Calculated properties

Compound & Space group & System & Functional & Remark & Result \\
\hline
monoclinic LuSc$_2$Sn$_3$O$_6$ & C2/m & - & SevenNet-l3i5 (machine-learned potential) & - & polycrystalline shear wave velocity 2.861 km/s; Θ$_D$ (elastic) 380.7 K \\
orthorhombic CsNbS$_3$ & Amm2 & - & r2SCAN & doubtful: it relaxed to a cell whose proportions differ from the given one's by over 8% & polycrystalline shear wave velocity 1.566 km/s; Θ$_D$ (elastic) 167.2 K \\
Pd2CdCu3 & P4/mmm & - & PBEsol & doubtful: the cell is unstable against strain in DFT & C11 147.6 GPa; C12 165.6 GPa; C13 134.9 GPa; C33 204.4 GPa; C44 83.54 GPa \\
ScRhPtZn & F-43m & - & PBEsol & - & enthalpy of formation -0.87 eV/atom \\
tetragonal La$_2$GaNiB$_2$N$_2$ & P-4m2 & - & LDA & - & enthalpy of formation -1.09 eV/atom \\
cubic Ti$_3$Cu & Pm-3n & with the lattice vectors of Ti$_3$Pd & r2SCAN & - & electron-phonon resistivity at 300 K 57.4 μΩ cm \\
monoclinic HfTiNb$_2$Se$_8$ & C2/m & - & r2SCAN & - & electronic DOS in a window of about ±0.4 eV centered on the Fermi energy 0.470 states/eV per atom \\
Cs2MgPbTe4 & I-42m, No. 121 & - & PET-OMAD-S (machine-learned potential) & without LO-TO splitting & ω$_{max}$(Γ) 234 cm-1 \\
orthorhombic WTi$_2$VC$_4$ & Pmm2 & - & SevenNet-l3i5 (machine-learned potential) & - & average volume per atom 10.1 Å3/atom \\
IrZn2 & Fm-3m & - & revTPSS & - & average volume per atom 16.0 Å3/atom \\
orthorhombic SnGeSi$_2$O$_8$ & Immm & - & PBEsol & - & CBM effective mass 0.31 m0 \\
rhombohedral Ba$_2$Zn$_3$ & R-3m & - & BEEF-vdW & - & enthalpy of formation -0.20 eV/atom \\
trigonal B$_2$NP & P3m1 & +3% equibiaxial strain in (10-10) & HSE06 & - & computed smallest valence-to-conduction band gap at the same k-point 1.374 eV; strain energy per atom 28.23 meV/atom; average in-plane stress (tensile positive) 16.59 GPa \\
tetragonal Mg$_3$CdO$_4$ & P4/nmm & - & r2SCAN & - & ρ$_{calc}$ 4.921 g cm⁻³; average nearest-neighbor distance 2.085 angstrom; unit cell dimension a 3.105 angstrom; unit-cell edge length c 17.45 angstrom; ⟨d$_{NN}$⟩ (Cd site, 6-fold coordination) 2.243 angstrom \\
orthorhombic BaY & Cmmm & - & PBEsol & without LO-TO splitting & ω$_{max}$(Γ) 102 cm-1 \\
BaNiPF & P4/nmm & -0.8% biaxial strain in the (001) plane & r2SCAN & - & strain perpendicular to the (001) plane 0.829 % \\